When interstitial C in diamond-cubic Ge (Fd-3m) (charge +1, 1 unpaired electron, no free-carrier scattering, 1e20 defects/cm³) is calculated with r²SCAN + T-matrix and Boltzmann transport (remark: this method missed its lab check on dopants that give free carriers; leaves out scattering by the defect's spin or reorientation; rough, as its electronic state depends on the k-points), the lattice thermal conductivity at 200 K is 47.6 W/(m K), the lattice thermal conductivity at 400 K is 27.5 W/(m K) and the lattice thermal conductivity at 600 K is 19.6 W/(m K).